DFT (PBEsol) gives a sheet of SnHgSeTe (remark: doubtful) an EA of 3.9 eV.
DFT (PBE) predicts that a 2D sheet of ordered Zn₀.₅Mg₀.₅O has an EA of 3.5 eV.
DFT (PBEsol) gives a sheet of InSe an EA of 4.4 eV.
DFT (PBE) predicts that a 2D sheet of chromium triiodide (+0.75% in-plane biaxial strain) has an EA of 4.2 eV.
BLYP gives a 2D sheet of TiSTe (uniaxial strain of +1% parallel to the shortest primitive vector) (remark: doubtful) an EA of 4.7 eV.
DFT-LDA gives a 2D sheet of germanium monosulfide (uniaxially strained in-plane by +2.4%, normal to a shortest lattice vector) an EA of 3.6 eV.
revPBE gives a 2D sheet of zirconium diselenide (in the PtSe₂ lattice) an EA of 5.1 eV.
DFT (PBEsol) predicts that a 2D sheet of Sn₃MgO₄ (remark: doubtful) has an EA of 2.2 eV.
DFT (PBEsol) gives a sheet of TlGaS2 (remark: doubtful) an EA of 4.4 eV.
r2SCAN meta-GGA gives a sheet of AlIn4GaTe3Se3 (-0.75% biaxial strain in its plane) (remark: doubtful) an EA of 3.7 eV.
DFT-LDA predicts that a 2D sheet of ZrSnS₄ (-0.5% in-plane biaxial strain) has an EA of 6.5 eV.
DFT (PBE) predicts that a 2D sheet of HAlO₂ (uniaxially strained in-plane by +2.4%, normal to a shortest lattice vector) has an EA of 1.5 eV.